Computed values

At the r2SCAN+rVV10 level, Sn2Ca (#166) shows a computed VBM–CBM gap of 0.00 eV.

At the HSE level, HgLiNaO2 (#129) shows a computed VBM–CBM gap of 3.96 eV.

According to r²SCAN, HfZn4N4 (#12) (NM calculation) has a computed VBM–CBM gap of 1.11 eV.

At the r2SCAN+rVV10 level, Sc2SbTe3 (#164) shows a computed VBM–CBM gap of 0.00 eV.

At the r²SCAN level, CoHf2SrP4 (#63) shows a computed VBM–CBM gap of 0.00 eV.

At the vdW-DF-cx level, Tl4Sb4TeS7 (P1) shows a computed VBM–CBM gap of 0.64 eV.

At the r2SCAN+rVV10 level, Ga2Ag3P3 (#1) shows a computed VBM–CBM gap of 0.00 eV.

According to HSE, MgB2C3 (#15) has a computed VBM–CBM gap of 1.52 eV.

According to HSE, ordered Mg0.25Cd0.5Zn0.25Te (#82) has a computed VBM–CBM gap of 2.08 eV.

At the HSE level, SrC2 (I4/mcm) shows a computed VBM–CBM gap of 2.38 eV.

According to r²SCAN, WIn2O3 (#14) has a computed VBM–CBM gap of 0.00 eV.

At the r²SCAN level, HfCu2O3 (#2) shows a computed VBM–CBM gap of 0.41 eV.

At the r2SCAN+rVV10 level, ZrZn3S5 (#26) shows a computed VBM–CBM gap of 0.36 eV.

At the HSE level, IrMg3O6 (#163) shows a computed VBM–CBM gap of 1.59 eV.

According to r²SCAN, Mg2Y2BaC3 (#123) has a computed VBM–CBM gap of 0.00 eV.

According to r²SCAN, GaGe14As (#216) has a computed VBM–CBM gap of 0.00 eV.